1. Np3Se4 (I-43d), neutral Np vacancy, 28-atom cell: DFT (PBEsol) mean density of states in a window of roughly ±0.4 eV centred on E$_F$ 2.425 states/eV per atom, degree of spin polarisation around E$_F$ 98.62 %, net μ$_{spin}$ per cell 45 Bohr magnetons, maximum site-projected spin moment 3.684 Bohr magnetons